Simulation summary

Within MACE-MPA-0 (machine-learned potential), the Sn_Hg defect in cadmium mercury zinc sulfide (CdHgZnS3) [P21, No. 4] (1 in 6) is found to have a substitution energy of 0.15 eV.

The Rh_Ir defect in europium iridium aluminum silicide (EuIrAl4Si2) [P4/mmm, No. 123] (1 in 4) was studied in GGA-PBEsol, where its unit cell dimension a equals 4.164 Å, its lattice parameter c equals 8.178 Å, its average of the 8 shortest interatomic distances from the doping site equals 2.494 Å and its per-atom volume change ΔV/V0 equals -0.263 %.

Within GGA-PBEsol, the Li_Cu^0 defect in lithium copper oxide (Li5CuO4) [C2/m, No. 12] (40-atom cell) is found to have a M_tot per cell of 2 Bohr magnetons and a largest local spin magnetic moment μ_spin of 0.374 Bohr magnetons.

Pd4Ni4Pt intermetallic [I4/mmm, No. 139] was studied in HISS, where its calculated E_gap equals 0.00 eV.

MnP-type PdSi [Pnma] was studied in GGA-PBEsol, where its enthalpy of formation equals -0.63 eV per atom. In experiments on it, the formation enthalpy is -54 kJ/mol.

Within r²SCAN, BrMo6S7 [P1, No. 1] (close pair) is found to have a minimum Br–Br separation of 3.284 Å.

Within LDA, AsSbSnZn [I212121, No. 24] is found to have an enthalpy of formation of -0.01 eV per atom.

Within LDA+U, Br2CoRhTe2 [Pm, No. 6] is found to have an excess enthalpy over a mechanical mixture of R3m CoTeBr and R3m RhTeBr of 8.280 meV per atom.